[PBEsol0] Na2MgC2O6 (R-3m): calculated smallest direct gap = 6.202 eV